DFT results

compound; space group; method; remark; ΔH_mix relative to SnZn3Hf4O12 (Im-3) and SnCa3Hf4O12 (Im-3) [meV atom⁻¹]
SnCa2ZnHf4O12; Immm; PBEsol; doubtful: the cell and its end members may not have kept one structure; -2.316